[r²SCAN] monoclinic Np2Zr3Si4 [#4]: magnetization M = 1.08 μB/atom
[r²SCAN] Pd15P2 [R-3]: magnetization M = 0.00 μB/atom
[PBE] cubic Nb6SnSb [#200]: magnetization M = 0.00 μB/atom
[r²SCAN] Ni(OH)2 [Pmn21]: magnetization M = 0.00 μB/atom
[r²SCAN] rhombohedral RbGdSe2 [#166]: magnetization M = 0.00 μB/atom
[r²SCAN] CaBePN3 [Cc]: magnetization M = 0.00 μB/atom
[HSE06] monoclinic sodium nickel dioxide (NaNiO2) [#15]: magnetization M = 0.25 μB/atom
[r²SCAN] tetragonal Co2H [#141]: magnetization M = 1.07 μB/atom
[r²SCAN] cubic MnOsIrGa [#216]: magnetization M = 0.00 μB/atom
[r²SCAN] cubic Y3MnN [#221]: magnetization M = 0.99 μB/atom
[r²SCAN] monoclinic ZnSeO4·H2O [#15]: magnetization M = 0.00 μB/atom
[PBE] orthorhombic sodium ozonide (NaO3) [#44]: magnetization M = 0.00 μB/atom
[r²SCAN] monoclinic LuB3O6 [#5]: magnetization M = 0.00 μB/atom
[r²SCAN+rVV10] tetragonal NaTl4O2I [#140]: magnetization M = 0.00 μB/atom
[r²SCAN+rVV10] monoclinic CsFeCrF7 [#4] (remark: the magnetic order is undecided): magnetization M = 0.20 μB/atom
[r²SCAN] orthorhombic W2Mn3B5 [#38]: magnetization M = 0.23 μB/atom
[r²SCAN+U] tetragonal MnWCl7 [#131]: magnetization M = 0.00 μB/atom
[r²SCAN] ThTl3 [Pm-3m]: magnetization M = 0.00 μB/atom
[r²SCAN+rVV10] LuBiSe3 [Pnma]: magnetization M = 0.00 μB/atom
[r²SCAN] tetragonal PaAs2 [#129]: magnetization M = 0.00 μB/atom
[r²SCAN] hexagonal EuNi2Ir3 [#191]: magnetization M = 1.01 μB/atom
[r²SCAN+rVV10] rhombohedral K4PtTe2 [#166]: magnetization M = 0.00 μB/atom
[r²SCAN] tetragonal CsFe2P2 [#139]: magnetization M = 0.00 μB/atom
[HSE06] cubic caesium silver bismuth chloride: magnetization M = 0.00 μB/atom
[r²SCAN+rVV10] Rb2PdCl4 [P4/mmm]: magnetization M = 0.00 μB/atom
[r²SCAN+U] monoclinic AlWO4 [#12]: magnetization M = 0.00 μB/atom
[r²SCAN] cubic lithium tetrathioantimonate (Li3SbS4) [#218]: magnetization M = 0.00 μB/atom
[r²SCAN] cubic NbReCl6 [#225]: magnetization M = 0.00 μB/atom
[r²SCAN] orthorhombic Sc4NiSi5 [#59]: magnetization M = 0.00 μB/atom
[r²SCAN] orthorhombic Np2MoO7 [#63] (remark: the magnetic order is undecided): magnetization M = 0.60 μB/atom
[r²SCAN+rVV10] Tl2AgGaF6 [Fm-3m]: magnetization M = 0.00 μB/atom
[r²SCAN+rVV10] K4FeO3 [R3]: magnetization M = 0.50 μB/atom